DFT results

* Y3GaO6 (space group Cmc21, #36): DD-RSH-CAM with spin-orbit coupling computed Eg^dir − Eg (DD-RSH-CAM) 0.12 eV
* AgZn3GaS5 (space group P1, #1): DD-RSH-CAM with spin-orbit coupling computed Eg^dir − Eg (DD-RSH-CAM) 0.00 eV
* RbLiO (space group Pnma, #62): DD-RSH-CAM with spin-orbit coupling computed Eg^dir − Eg (DD-RSH-CAM) 0.04 eV
* cubic sodium tungstate: DD-RSH-CAM with spin-orbit coupling computed Eg^dir − Eg (DD-RSH-CAM) 0.00 eV
* Cd3BeSe4 (space group P-43m, #215): DD-RSH-CAM with spin-orbit coupling computed Eg^dir − Eg (DD-RSH-CAM) 0.00 eV
* YMoN3 (space group C2/c, #15): DD-RSH-CAM with spin-orbit coupling computed Eg^dir − Eg (DD-RSH-CAM) 0.22 eV
* GeSi7 (space group P-43m): DD-RSH-CAM with spin-orbit coupling computed Eg^dir − Eg (DD-RSH-CAM) 0.00 eV
* Zn2GeSe4 (space group I-42m): DD-RSH-CAM with spin-orbit coupling computed Eg^dir − Eg (DD-RSH-CAM) 0.01 eV
* wolframite-type indium niobate: DD-RSH-CAM with spin-orbit coupling computed Eg^dir − Eg (DD-RSH-CAM) 0.18 eV
* BaTiTeO6 (space group P312, #149): DD-RSH-CAM with spin-orbit coupling computed Eg^dir − Eg (DD-RSH-CAM) 0.00 eV
* CuAu-ordered Ga0.5Al0.5N: DD-RSH-CAM with spin-orbit coupling computed Eg^dir − Eg (DD-RSH-CAM) 0.00 eV
* Li2Sn2Se3 (space group C2/c, #15): DD-RSH-CAM with spin-orbit coupling computed Eg^dir − Eg (DD-RSH-CAM) 0.62 eV
* defect chalcopyrite zinc thiogallate (space group I-4, #82): DD-RSH-CAM with spin-orbit coupling computed Eg^dir − Eg (DD-RSH-CAM) 0.00 eV
* Sr6ScAl(BO3)6 (space group R-3, #148): DD-RSH-CAM with spin-orbit coupling computed Eg^dir − Eg (DD-RSH-CAM) 0.04 eV
* LaRhS3 (space group Pnma, #62): DD-RSH-CAM with spin-orbit coupling computed Eg^dir − Eg (DD-RSH-CAM) 0.00 eV
* Pb3MoO6 (space group C2/c, #15): DD-RSH-CAM with spin-orbit coupling computed Eg^dir − Eg (DD-RSH-CAM) 0.00 eV
* chalcopyrite copper gallium diselenide (space group I-42d, #122): DD-RSH-CAM with spin-orbit coupling computed Eg^dir − Eg (DD-RSH-CAM) 0.00 eV
* wollastonite-type calcium metagermanate: DD-RSH-CAM with spin-orbit coupling computed Eg^dir − Eg (DD-RSH-CAM) 0.12 eV
* CuBe2GaS4 (space group I-42m, #121): DD-RSH-CAM with spin-orbit coupling computed Eg^dir − Eg (DD-RSH-CAM) 0.12 eV
* CdGaSbS (space group R3m, #160): DD-RSH-CAM with spin-orbit coupling computed Eg^dir − Eg (DD-RSH-CAM) 0.00 eV
* ordered Mg0.8Cd0.2Te (space group P3m1, #156): DD-RSH-CAM with spin-orbit coupling computed Eg^dir − Eg (DD-RSH-CAM) 0.00 eV
* AgAsO2 (space group C2, #5): DD-RSH-CAM with spin-orbit coupling computed Eg^dir − Eg (DD-RSH-CAM) 0.24 eV
* CdGaON (space group Pmn21, #31): DD-RSH-CAM with spin-orbit coupling computed Eg^dir − Eg (DD-RSH-CAM) 0.00 eV
* BaCa2(AsO4)2 (space group R-3): DD-RSH-CAM with spin-orbit coupling computed Eg^dir − Eg (DD-RSH-CAM) 0.06 eV
* TaSb3O7 (space group P1, #1): DD-RSH-CAM with spin-orbit coupling computed Eg^dir − Eg (DD-RSH-CAM) 0.06 eV
* sulvanite-type copper tantalum sulfide: DD-RSH-CAM with spin-orbit coupling computed Eg^dir − Eg (DD-RSH-CAM) 0.57 eV
* NaNbS2 (space group P63/mmc, #194): DD-RSH-CAM with spin-orbit coupling computed Eg^dir − Eg (DD-RSH-CAM) 0.59 eV
* calcium orthostannate (space group Pbam, #55): DD-RSH-CAM with spin-orbit coupling computed Eg^dir − Eg (DD-RSH-CAM) 0.20 eV
* Be2Sn2As3P (space group C2, #5): DD-RSH-CAM with spin-orbit coupling computed Eg^dir − Eg (DD-RSH-CAM) 0.15 eV
* pyrochlore lutetium titanate: DD-RSH-CAM with spin-orbit coupling computed Eg^dir − Eg (DD-RSH-CAM) 0.04 eV
* ordered Ge0.5Si0.5O2 (space group I-4, #82): DD-RSH-CAM with spin-orbit coupling computed Eg^dir − Eg (DD-RSH-CAM) 0.10 eV
* PbTi2O6 (space group C2/m): DD-RSH-CAM with spin-orbit coupling computed Eg^dir − Eg (DD-RSH-CAM) 0.38 eV